r²SCAN predicts that V_O near the Al₂SiO₅/GaN(0001) interface (1.1 Å into the amorphous Al2SiO5 from interface 2, the N face, (000-1), of GaN against Al2SiO5, total charge +1, reaction: H in the O vacancy → the vacancy + H on a nearby anion) (remark: one path at one site in one model; may include a change elsewhere in the stack; only H's modes are counted; not checked against measurements) has a ZPE correction to Ea,fwd with ordinary hydrogen (protium) of -0.057 eV, a ZPE correction to Ea,fwd with D in place of H of -0.040 eV, a ZPVE correction to the reverse reaction barrier with H of -0.159 eV, a ZPE(transition state) − ZPE(final state) for deuterium of -0.112 eV, a ZPE correction to ΔE_rxn with ordinary hydrogen (protium) of 0.102 eV and a ZPE correction to the reaction energy (D) of 0.072 eV.
r²SCAN predicts that a regular As-As bond near the Al₂O₃/As-terminated GaAs(001) interface (1.5 Å into the GaAs from interface 2, the lower As-terminated (001) face of GaAs against Al2O3, total charge 0, reaction: among the atoms of As-As + H2, a step that breaks As-As, As-H, As-H, O-Al and Al-H and forms As-H, As-H and As-H) (remark: one path at one site in one model; a more direct path may be much lower; more than one step, with one saddle converged; r2SCAN's zero-point terms may not suit the hybrids; only H's modes are counted; not checked against measurements) has a ZPE correction to Ea,fwd with ordinary hydrogen (protium) of 0.005 eV, a ZPE correction to Ea,fwd with D in place of H of 0.004 eV, a ZPVE correction to the reverse reaction barrier with H of 0.001 eV, a ZPE(transition state) − ZPE(final state) for deuterium of 0.001 eV, a ZPE correction to ΔE_rxn with ordinary hydrogen (protium) of 0.004 eV and a ZPE correction to the reaction energy (D) of 0.003 eV.
r²SCAN predicts that an O vacancy near the interface of amorphous SiO2 on β-Ga2O3(-201) (1.0 Å into the β-Ga2O3 from interface 1, total charge +2, reaction: H in the O vacancy + H on a nearby anion → the vacancy + H2) (remark: one path at one site in one model; only H's modes are counted; not checked against measurements) has a ZPE correction to Ea,fwd with ordinary hydrogen (protium) of -0.134 eV, a ZPE correction to Ea,fwd with D in place of H of -0.095 eV, a ZPVE correction to the reverse reaction barrier with H of -0.007 eV, a ZPE(transition state) − ZPE(final state) for deuterium of -0.005 eV, a ZPE correction to ΔE_rxn with ordinary hydrogen (protium) of -0.127 eV and a ZPE correction to the reaction energy (D) of -0.090 eV.
r²SCAN gives near-interface V_N, SiO₂ on the polar faces of Al₀.₂₅Ga₀.₇₅N (3.9 Å into the Al0.25Ga0.75N from interface 1, the metal face, (0001), of Al0.25Ga0.75N against SiO2, total charge +1, reaction: the N vacancy + H2 → 2 H on its cations) (remark: one path at one site in one model; the H2 is bound to the site; an end point may not be fully relaxed; more than one step, with one saddle converged; a doubtful saddle; no saddle lies above both ends; the path dips below its end; only H's modes are counted; not checked against measurements) a ZPE correction to Ea,fwd with ordinary hydrogen (protium) of 0.000 eV, a ZPE correction to Ea,fwd with D in place of H of 0.000 eV, a ZPVE correction to the reverse reaction barrier with H of 0.036 eV, a ZPE(transition state) − ZPE(final state) for deuterium of 0.025 eV, a ZPE correction to ΔE_rxn with ordinary hydrogen (protium) of -0.036 eV and a ZPE correction to the reaction energy (D) of -0.025 eV.
r²SCAN gives a threefold-coordinated As with a dangling bond, bonded to one As, one Ga and one In, near the interface of Al₂O₃ on the As-terminated In₀.₅Ga₀.₅As(001) surface (1.3 Å into the In0.5Ga0.5As from interface 1, the upper As-terminated (001) face of In0.5Ga0.5As against Al2O3, total charge -1, reaction: As-H + H in a bond of the channel → bare As + H2) (remark: one path at one site in one model; an end point may not be fully relaxed; may include a change elsewhere in the stack; the path dips below its start; the reactants have a lower arrangement; the products have a lower arrangement; only H's modes are counted; not checked against measurements) a ZPE correction to Ea,fwd with ordinary hydrogen (protium) of -0.091 eV, a ZPE correction to Ea,fwd with D in place of H of -0.064 eV, a ZPVE correction to the reverse reaction barrier with H of -0.120 eV, a ZPE(transition state) − ZPE(final state) for deuterium of -0.085 eV, a ZPE correction to ΔE_rxn with ordinary hydrogen (protium) of 0.029 eV and a ZPE correction to the reaction energy (D) of 0.021 eV.
rev-vdW-DF2 predicts that the reaction Ru(dmpd)2* + O* → Ru(CH3C(CH)CHC(CH2)CH3)(dmpd)* + OH* on Ru(0001) (dmpd: 2,4-dimethylpentadienyl) (remark: a lower path, on which other bonds change too, may exist; the barrier may be far too high, as the path may not begin at the reactant's lowest pose) has a ZPE(TS) − ZPE(reactant state) of -0.13 eV.
r²SCAN gives a Si dangling bond (backed by one Ge, one O and one Si) near the interface of HfO2/SiO2 on Si0.5Ge0.5(001) strained to Si (0.7 Å into the Si0.5Ge0.5 from interface 1, the upper (001) face of Si0.5Ge0.5 against SiO2, total charge +1, reaction: Si-H + H on an anion → bare Si + H2) (remark: one path at one site in one model; only H's modes are counted, with one too many at the saddle; the same calculation in HSE06 missed its lab check) a ZPE correction to Ea,fwd with ordinary hydrogen (protium) of -0.098 eV, a ZPE correction to Ea,fwd with D in place of H of -0.069 eV, a ZPVE correction to the reverse reaction barrier with H of 0.063 eV, a ZPE(transition state) − ZPE(final state) for deuterium of 0.044 eV, a ZPE correction to ΔE_rxn with ordinary hydrogen (protium) of -0.161 eV and a ZPE correction to the reaction energy (D) of -0.114 eV.